{"compound": "Bi3SbTe3", "space_group": "P21/m, no. 11", "method": "PET-OMAD-S (machine-learned potential)", "ΔEf [eV per atom]": -0.09}